Calculations on CdHgSnSiBi₄ (space group I4̄) with DFT-LDA yield a density of electronic states g(E) within roughly 0.4 eV on either side of the Fermi level of 0.209 states/eV per atom and a frequency of the highest optical mode at Γ in the computed cell of 287.3 1/cm. Calculations on Ni₆SnSb (space group P6̄m2) with WC yield a density of electronic states g(E) within roughly 0.4 eV on either side of the Fermi level of 0.782 states/eV per atom. Calculations on MgZr4Zn (space group P4/mmm) with vdW-DF2 (remark: doubtful: it relaxed to a cell whose proportions differ from the given one's by over 8%) yield a density of electronic states g(E) within roughly 0.4 eV on either side of the Fermi level of 1.057 states/eV per atom. Calculations on Mg₄NbO₅ (space group I4/m) with AM05 yield a density of electronic states g(E) within roughly 0.4 eV on either side of the Fermi level of 0.410 states/eV per atom. Calculations on NbW3S2Se6 (space group P3m1) with r2SCAN+D3(BJ) yield a density of electronic states g(E) within roughly 0.4 eV on either side of the Fermi level of 0.208 states/eV per atom. With rev-vdW-DF2, we obtain for Sc₂TiIr₃ (space group P2/m) a density of electronic states g(E) within roughly 0.4 eV on either side of the Fermi level of 0.593 states/eV per atom. Calculations on CaFeOS (space group Cmc2₁) (on the lattice of CaCoOS) with DFT-LDA yield a density of electronic states g(E) within roughly 0.4 eV on either side of the Fermi level of 0.683 states/eV per atom and a max. atomic spin moment ms of 2.870 μ_B. With HSE, we obtain for HfTa₂O₄ (space group I4₁/amd) (remark: doubtful) a density of electronic states g(E) within roughly 0.4 eV on either side of the Fermi level of 0.235 states/eV per atom. Calculations on Ca₂CuAuGa (space group Cm) with HSE12s yield a density of electronic states g(E) within roughly 0.4 eV on either side of the Fermi level of 0.381 states/eV per atom and a ΔE_mix vs. Immm Ca₂Cu₂Ga and Immm Ca₂Au₂Ga of -21.82 meV per atom. Calculations on NbS2 (space group Cm) with r2SCAN+D3(BJ) yield a density of electronic states g(E) within roughly 0.4 eV on either side of the Fermi level of 0.696 states/eV per atom and a frequency of the highest optical mode at Γ in the computed cell of 393.8 1/cm. With GGA-PBEsol, we obtain for YGe2 (space group Fddd) a density of electronic states g(E) within roughly 0.4 eV on either side of the Fermi level of 0.354 states/eV per atom and a frequency of the highest optical mode at Γ in the computed cell of 235.2 1/cm. With HSE, we obtain for V₂Al₃Zn₃ (space group C222) a density of electronic states g(E) within roughly 0.4 eV on either side of the Fermi level of 0.281 states/eV per atom, a spin polarization near the Fermi level of -81.81 % and a max. atomic spin moment ms of 1.820 μ_B. Calculations on Sb6GaP3As4 (space group R3m) (on the lattice of In6GaP3As4) with r²SCAN yield a density of electronic states g(E) within roughly 0.4 eV on either side of the Fermi level of 0.425 states/eV per atom. Calculations on ZrPtSe2Te2 (space group Cm) with rVV10 yield a density of electronic states g(E) within roughly 0.4 eV on either side of the Fermi level of 0.282 states/eV per atom and a frequency of the highest optical mode at Γ in the computed cell of 222.8 1/cm. Calculations on CSi₃ (space group P3m1) with HISS yield a density of electronic states g(E) within roughly 0.4 eV on either side of the Fermi level of 0.082 states/eV per atom. With optB88-vdW, we obtain for Ta₉Sn₂Pb (space group C2/m) a density of electronic states g(E) within roughly 0.4 eV on either side of the Fermi level of 0.699 states/eV per atom. Calculations on Nb3ZrS5Te3 (space group P3m1) with r2SCAN+D3(BJ) yield a density of electronic states g(E) within roughly 0.4 eV on either side of the Fermi level of 0.566 states/eV per atom. Calculations on In4Co4BiSb3 (space group P-43m) (+1% uniaxial strain along [110]) with r2SCAN+SOC yield a density of electronic states g(E) within roughly 0.4 eV on either side of the Fermi level of 0.747 states/eV per atom, an energy relative to the unstrained structure of 0.580 meV per atom and a uniaxial stress (tension positive) of 0.942 GPa. Calculations on LaYGaGe (space group C2) with HSEsol+SOC yield a density of electronic states g(E) within roughly 0.4 eV on either side of the Fermi level of 0.560 states/eV per atom. With DFT-LDA, we obtain for Ba2Sr2Cd4Si3Ge (space group I4mm) a density of electronic states g(E) within roughly 0.4 eV on either side of the Fermi level of 0.271 states/eV per atom. With DFT-LDA, we obtain for SnTiPtSe₆ (space group R3) (remark: doubtful: it relaxed to a cell whose proportions differ from the given one's by over 8%) a density of electronic states g(E) within roughly 0.4 eV on either side of the Fermi level of 0.427 states/eV per atom. With PBEsol+SOC, we obtain for CoNi₅Mg₂C₂ (space group I4/mmm) a density of electronic states g(E) within roughly 0.4 eV on either side of the Fermi level of 0.686 states/eV per atom, a max. atomic spin moment ms of 0.565 μ_B and a largest absolute orbital contribution to an atom's magnetic moment of 0.038 μ_B. With HSE, we obtain for Zr₄CuPd₃Al₄ (space group P2/m) a density of electronic states g(E) within roughly 0.4 eV on either side of the Fermi level of 0.495 states/eV per atom, a spin polarization near the Fermi level of 6.93 % and a max. atomic spin moment ms of 0.742 μ_B. With GGA-PBEsol, we obtain for Ga₃AlNSbAs₂ (space group Pm) a density of electronic states g(E) within roughly 0.4 eV on either side of the Fermi level of 0.130 states/eV per atom, a frequency of the highest optical mode at Γ in the computed cell of 520.3 1/cm and a ΔE_mix vs. Pm Ga₃AlNAs₃ and Pm Ga₃AlNSb₃ of 21.22 meV per atom. Calculations on Zr₃V₃Au₂ (space group R32) with WC yield a density of electronic states g(E) within roughly 0.4 eV on either side of the Fermi level of 1.055 states/eV per atom. Calculations on ZrCuNi₃Ga (space group R3m) with HSE yield a density of electronic states g(E) within roughly 0.4 eV on either side of the Fermi level of 0.486 states/eV per atom and a frequency of the highest optical mode at Γ in the computed cell of 371.2 1/cm. Calculations on Sc₂ZrCo₃ (space group P4/mmm) with HSE yield a density of electronic states g(E) within roughly 0.4 eV on either side of the Fermi level of 0.381 states/eV per atom, a spin polarization near the Fermi level of 15.95 % and a max. atomic spin moment ms of 1.559 μ_B. With HSE, we obtain for Ca2IrGaN (space group P4/mmm) a density of electronic states g(E) within roughly 0.4 eV on either side of the Fermi level of 0.379 states/eV per atom and a frequency of the highest optical mode at Γ in the computed cell of 851.9 1/cm. With optB88-vdW, we obtain for Ni₃InSn₂ (space group Cmmm) a density of electronic states g(E) within roughly 0.4 eV on either side of the Fermi level of 0.427 states/eV per atom. With HSE, we obtain for CuS (space group P63mc) a density of electronic states g(E) within roughly 0.4 eV on either side of the Fermi level of 0.633 states/eV per atom. Calculations on HfTi₅C₃N₃ (space group P4mm) with r2SCAN+SOC yield a density of electronic states g(E) within roughly 0.4 eV on either side of the Fermi level of 0.314 states/eV per atom. With HSE, we obtain for WSnO₄ (space group Cmmm) a density of electronic states g(E) within roughly 0.4 eV on either side of the Fermi level of 0.222 states/eV per atom.